DFT results

compound & case & functional & effective coordination of Zn atoms & d_mean(Zn), bond length [Å] & effective coordination of Zr atoms & d_mean(Zr), bond length [Å] & effective coordination of O atoms & d_mean(O), bond length [Å] \\
\hline
Zn-doped m-ZrO2 (P21/c), 3.12 cat% Zn, with 1.56% compensating O vacancies & εxx = εyy = +2% referred to the polar phase's (001) plane, this phase's own lowest-energy orientation, one SQS realization, Zr31ZnO63 & r2SCAN+rVV10 & 5.3 & 2.108 & 6.6 & 2.136 & 3.4 & 2.138 \\